First-principles data

We ran DFT-r2SCAN on AlCo3Rh3Ta [Amm2] (shear strain of +1.5% between the [001] and [010] directions) and found that its average distance from each atom to its closest neighbor is 2.551 Å, its minimum distance from Al to its nearest neighbors is 2.549 Å and its longest Al bond length in the first coordination shell is 2.759 Å.
We ran DFT-HSE06 on AuAgSiSSe2 [P21] and found that its average distance from each atom to its closest neighbor is 2.297 Å, its unit-cell edge length a is 7.650 Å, its b-axis length is 5.925 Å, its c-axis lattice parameter is 8.184 Å, its ∠(a, c) of the conventional cell is 113.2 degrees and its mean Au-site bond distance (CN = 4) is 2.709 Å.
When Sr2CdO2I2 [C2/m] (on the lattice of Sr2ZnO2I2) is calculated with DFT-PBEsol, the average distance from each atom to its closest neighbor is 2.483 Å and the mean Cd-site bond distance (CN = 2) is 2.019 Å.
We ran DFT-HSE06 on HgZnCd4Se5Te [Cm] (+3% uniaxial deformation along [001], cell otherwise fixed) and found that its average distance from each atom to its closest neighbor is 2.645 Å, its minimum distance from Hg to its nearest neighbors is 2.690 Å and its longest Hg bond length in the first coordination shell is 2.805 Å.
When TaSn3Se8 [P-3m1] (on the lattice of TaSn3S8) is calculated with r²SCAN+D3(BJ), the average distance from each atom to its closest neighbor is 2.627 Å and the mean Se-site bond distance (CN = 3) is 2.628 Å.
We ran DFT-r2SCAN on YMg4Se5 [I4/mmm] (in the unit cell of Mg4ScSe5) and found that its average distance from each atom to its closest neighbor is 2.696 Å and its mean Y-site bond distance (CN = 6) is 2.773 Å.
When Ni6AlZr [P4/mmm] (in the unit cell of ZrCoNi6) is calculated with DFT-r2SCAN, the average distance from each atom to its closest neighbor is 2.503 Å and the mean Al-site bond distance (CN = 12) is 2.522 Å.
We ran DFT-r2SCAN on manganese monogermanide [Pm-3m] (in the unit cell of MnSi) and found that its average distance from each atom to its closest neighbor is 2.396 Å and its mean Ge-site bond distance (CN = 8) is 2.396 Å.
When Al2Ga2B3As7 [R3m] ((0001) plane strained biaxially by +3%, remaining dimensions unchanged) is calculated with DFT-HSE06, the average distance from each atom to its closest neighbor is 2.257 Å, the minimum distance from As to its nearest neighbors is 2.072 Å and the longest As bond length in the first coordination shell is 2.487 Å.
When WC-type niobium(III) nitride (shear strain of +1.5% between the [11-20] and [1-100] directions) is calculated with DFT-r2SCAN, the average distance from each atom to its closest neighbor is 2.224 Å, the minimum distance from N to its nearest neighbors is 2.224 Å and the longest N bond length in the first coordination shell is 2.237 Å.
When InZn2Ni [P63/mmc] (in the unit cell of NiZn2Al) is calculated with DFT-r2SCAN, the average distance from each atom to its closest neighbor is 2.385 Å and the mean In-site bond distance (CN = 3) is 2.343 Å.
When IrAgCuBr6 [R3] ((0001) plane strained biaxially by +2.4%, remaining dimensions unchanged) is calculated with r²SCAN+D3(BJ), the average distance from each atom to its closest neighbor is 2.552 Å, the minimum distance from Cu to its nearest neighbors is 2.648 Å and the longest Cu bond length in the first coordination shell is 2.674 Å.
We ran DFT-r2SCAN on Ni6CuAgIn4 [I4/mmm] (on the lattice of Ni6CuAgAl4) and found that its average distance from each atom to its closest neighbor is 2.475 Å and its mean In-site bond distance (CN = 8) is 2.529 Å.
When PbHfS3 [R3c] (-2.4% biaxial strain in the (0001) plane, other dimensions held) is calculated with DFT-HSE06, the average distance from each atom to its closest neighbor is 2.539 Å, the minimum distance from Pb to its nearest neighbors is 2.873 Å and the longest Pb bond length in the first coordination shell is 2.951 Å.
We ran DFT-r2SCAN on LaSrF5 [C2/c] (in the unit cell of SrYF5) and found that its average distance from each atom to its closest neighbor is 2.372 Å and its mean La-site bond distance (CN = 8) is 2.359 Å.
When TaWC2 [Imm2] (on the lattice of TaWN2) is calculated with DFT-r2SCAN, the average distance from each atom to its closest neighbor is 2.183 Å and the mean C-site bond distance (CN = 6) is 2.206 Å.
We ran DFT-r2SCAN on LaAg2Cd2 [I4/mmm] (on the lattice of LaAg2Sn2) and found that its average distance from each atom to its closest neighbor is 2.920 Å and its mean Cd-site bond distance (CN = 5) is 2.774 Å.
When Fe2YGe2 [I4/mmm] ((001) plane strained biaxially by +2.25%, remaining dimensions unchanged) is calculated with DFT-PBEsol, the average distance from each atom to its closest neighbor is 2.491 Å, the minimum distance from Fe to its nearest neighbors is 2.327 Å and the longest Fe bond length in the first coordination shell is 2.327 Å.
We ran r²SCAN+D3(BJ) on 1T-platinum(IV) selenide (+1% uniaxial deformation along [11-20], cell otherwise fixed) and found that its average distance from each atom to its closest neighbor is 2.514 Å, its minimum distance from Se to its nearest neighbors is 2.514 Å and its longest Se bond length in the first coordination shell is 2.521 Å.
When A15 PdV3 (shear strain of +2.25% between the [001] and [110] directions) is calculated with DFT-r2SCAN, the average distance from each atom to its closest neighbor is 2.458 Å, the minimum distance from V to its nearest neighbors is 2.391 Å and the longest V bond length in the first coordination shell is 2.968 Å.
When SrCu2GeSe4 [I-42m] (on the lattice of SrCu2GeS4) is calculated with DFT-PBEsol, the average distance from each atom to its closest neighbor is 2.374 Å and the mean Se-site bond distance (CN = 3) is 2.316 Å.
We ran DFT-r2SCAN on Pb2AgAs3 [Cc] (in the unit cell of AgGe2As3) and found that its average distance from each atom to its closest neighbor is 2.648 Å and its mean Pb-site bond distance (CN = 4) is 2.964 Å.
When PoSe3 [Im-3m] ((001) plane strained biaxially by +2.25%, remaining dimensions unchanged) is calculated with DFT-r2SCAN, the average distance from each atom to its closest neighbor is 2.960 Å, the minimum distance from Se to its nearest neighbors is 2.960 Å and the longest Se bond length in the first coordination shell is 3.027 Å.
When Ni2CaO3 [Pmmn] (in the unit cell of CaCu2O3) is calculated with DFT-r2SCAN, the average distance from each atom to its closest neighbor is 1.911 Å and the mean Ni-site bond distance (CN = 4) is 1.937 Å.
We ran DFT-HSE06 on orthorhombic SnWO4 (shear strain of +3% between the [001] and [100] directions) and found that its average distance from each atom to its closest neighbor is 1.888 Å, its minimum distance from Sn to its nearest neighbors is 2.186 Å and its longest Sn bond length in the first coordination shell is 2.394 Å.
When beta-niobium hemicarbide [P-31m] (-3% uniaxial deformation along [11-20], cell otherwise fixed) is calculated with DFT-r2SCAN, the average distance from each atom to its closest neighbor is 2.151 Å, the minimum distance from Nb to its nearest neighbors is 2.145 Å and the longest Nb bond length in the first coordination shell is 2.195 Å.
When ZnSc2Sb4 [P-4m2] ((001) plane strained biaxially by +1.6%, remaining dimensions unchanged) is calculated with DFT-r2SCAN, the average distance from each atom to its closest neighbor is 2.896 Å, the minimum distance from Sb to its nearest neighbors is 2.666 Å and the longest Sb bond length in the first coordination shell is 3.167 Å.
When HfSr2Se4 [P21/m] (in the unit cell of Ba2HfSe4) is calculated with DFT-HSE06, the average distance from each atom to its closest neighbor is 2.701 Å and the average first-shell bond length around the Sr site is 3.407 Å.
When Fe3Co4Sn [P4/mmm] (on the lattice of Fe3Co4Ge) is calculated with DFT-PBEsol, the average distance from each atom to its closest neighbor is 2.407 Å and the mean Sn-site bond distance (CN = 8) is 2.495 Å.
When nickelous oxide [I4/m] (in the unit cell of ZnO) is calculated with DFT-PBEsol, the average distance from each atom to its closest neighbor is 1.918 Å and the mean Ni-site bond distance (CN = 4) is 1.979 Å.
We ran DFT-PBEsol on MnFe5GeGa [Amm2] (+1.5% uniaxial strain along [010], other dimensions held) and found that its average distance from each atom to its closest neighbor is 2.466 Å, its minimum distance from Fe to its nearest neighbors is 2.435 Å and its longest Fe bond length in the first coordination shell is 2.680 Å.
When lead hafnium oxide [Ima2] (shear strain of +3% between the [001] and [010] directions) is calculated with DFT-HSE06, the average distance from each atom to its closest neighbor is 2.112 Å, the minimum distance from O to its nearest neighbors is 2.016 Å and the longest O bond length in the first coordination shell is 2.509 Å.